First-principles data

V5MnFe4 (P4/mmm) / r2SCAN (remark: doubtful) / mean atomic volume: 13.0 A^3/atom
In$_{3}$Al$_{3}$Se$_{2}$Te$_{4}$ (Cm, no. 8), -1% biaxial strain in the (001) plane / HSE06+D3 / calculated E$_{g}$ (direct): 1.925 eV / energy relative to the unstrained structure: 0.984 meV/atom / half-trace of the in-plane stress tensor (compression negative): -0.495 GPa